{"formula": "amorphous Zn62Al38 oxide", "xc": "r2SCAN with HSE06's shift", "remark": "a learned potential made the glass", "RI at 633 nm": 1.826}
{"formula": "non-crystalline Ga0.55In0.45O1.5", "xc": "r2SCAN with HSE06's shift", "remark": "a learned potential made the glass", "RI at 633 nm": 2.003}
{"formula": "non-crystalline Si0.47B0.11C0.16N0.26 (density 2.835 g/cm³)", "xc": "r2SCAN with HSE06's shift", "remark": "a learned potential made the glass; this method failed a lab check: refractive index", "RI at 633 nm": 3.051}
{"formula": "non-crystalline Zn0.56In0.23Sn0.21O1.325", "xc": "r2SCAN with HSE06's shift", "remark": "a learned potential made the glass", "RI at 633 nm": 2.111}
{"formula": "non-crystalline Si0.64N0.18C0.1H0.08 (density 2.535 g/cm³)", "xc": "r2SCAN with HSE06's shift", "remark": "a learned potential made the glass; this method failed a lab check: refractive index", "RI at 633 nm": 3.407}
{"formula": "non-crystalline In0.43Zn0.39Sn0.18O1.395", "xc": "r2SCAN with HSE06's shift", "remark": "a learned potential made the glass", "RI at 633 nm": 2.114}
{"formula": "non-crystalline Ga0.41Sn0.34Zn0.25O1.545", "xc": "r2SCAN with HSE06's shift", "remark": "a learned potential made the glass", "RI at 633 nm": 1.989}
{"formula": "non-crystalline In0.48Ga0.32Sn0.2O1.6", "xc": "r2SCAN with HSE06's shift", "remark": "a learned potential made the glass", "RI at 633 nm": 2.058}
{"formula": "non-crystalline In0.55Zn0.29Hf0.08Sn0.08O1.435", "xc": "r2SCAN with HSE06's shift", "remark": "a learned potential made the glass", "RI at 633 nm": 2.099}
{"formula": "amorphous Sn54Ga23In14Zn9 oxide", "xc": "r2SCAN with HSE06's shift", "remark": "a learned potential made the glass", "RI at 633 nm": 2.049}
{"formula": "amorphous Si58H42 at 2.090 g/cm³", "xc": "r2SCAN with HSE06's shift", "remark": "a learned potential made the glass; this method failed a lab check: refractive index", "RI at 633 nm": 3.422}
{"formula": "non-crystalline In0.5Ga0.3Ge0.2O1.6", "xc": "r2SCAN with HSE06's shift", "remark": "a learned potential made the glass", "RI at 633 nm": 1.986}
{"formula": "non-crystalline In0.7Sn0.25Ge0.05O1.65", "xc": "r2SCAN with HSE06's shift", "remark": "a learned potential made the glass", "RI at 633 nm": 2.088}
{"formula": "non-crystalline In0.59Al0.23Zr0.18O1.59", "xc": "r2SCAN with HSE06's shift", "remark": "a learned potential made the glass", "RI at 633 nm": 2.018}
{"formula": "amorphous In56Al24Zn20 oxide", "xc": "r2SCAN with HSE06's shift", "remark": "a learned potential made the glass", "RI at 633 nm": 1.997}
{"formula": "amorphous Zn62Sn30In8 oxide", "xc": "r2SCAN with HSE06's shift", "remark": "a learned potential made the glass", "RI at 633 nm": 2.079}
{"formula": "non-crystalline Si0.62C0.38 (density 2.505 g/cm³)", "xc": "r2SCAN with HSE06's shift", "remark": "a learned potential made the glass; this method failed a lab check: refractive index", "RI at 633 nm": 3.390}
{"formula": "amorphous Si44C31H25 at 2.087 g/cm³", "xc": "r2SCAN with HSE06's shift", "remark": "a learned potential made the glass; this method failed a lab check: refractive index", "RI at 633 nm": 2.592}
{"formula": "non-crystalline In0.47Zn0.32Si0.13Sn0.08O1.445", "xc": "r2SCAN with HSE06's shift", "remark": "a learned potential made the glass", "RI at 633 nm": 2.010}
{"formula": "non-crystalline In0.64Sn0.24Ga0.12O1.62", "xc": "r2SCAN with HSE06's shift", "remark": "a learned potential made the glass", "RI at 633 nm": 2.101}
{"formula": "non-crystalline Zn0.54Ga0.46O1.23", "xc": "r2SCAN with HSE06's shift", "remark": "a learned potential made the glass", "RI at 633 nm": 1.945}
{"formula": "non-crystalline In0.38Zn0.31Ga0.24Sn0.07O1.38", "xc": "r2SCAN with HSE06's shift", "remark": "a learned potential made the glass", "RI at 633 nm": 2.061}